Calculations on ordered CdSe<sub>0.25</sub>Te<sub>0.75</sub> (space group P3m1) (+2% biaxial strain in the (0001) plane) with PBE yield an atomic volume of 35.5 Å³ per atom.